formula & case & functional & unit cell dimension a [Å] & unit-cell parameter b [Å] & thickness between the outermost atoms [Å] \\
\hline
Hf5 S7 Se3 & free-standing 2D crystal & r2SCAN & 3.692 & 16.05 & 3.265 \\